Computed values

transition-state theory on rev-vdW-DF2//r²SCAN+rVV10 predicts that MoO2Cl2 adsorbed on a full inhibitor layer of 1-octanethiol (bound by OctSH → C8H17S* + ½ H2; 5.6 per nm²), less one molecule per cell, on bare (100) face of TiN (cell footprint 1.78 nm², gas pressure set to 10 Pa) (remark: not checked against measurements; the adsorbed precursor has a lower state, perhaps behind a barrier; the reference layer relaxed to a lower form; with estimated vibrations) has a log10 of the equilibrium fractional coverage by the intact molecule, ignoring reactions (400 °C) of -10.4.

transition-state theory on optB88-vdW//r²SCAN+rVV10 gives H2 adsorbed on amorphous HfO2 with 6.7 OH per nm², carrying the product of O-H* + Mo(NMe2)4 → O-Mo(NMe2)3* + HNMe2 (1.19 nm² cell, gas at 10 Pa) (remark: not checked against measurements; one patch of a glass that a learned potential made; the precursor's own reaction is doubtful) a log10 of the equilibrium fractional coverage by the intact molecule, ignoring reactions (250 °C) of -8.0.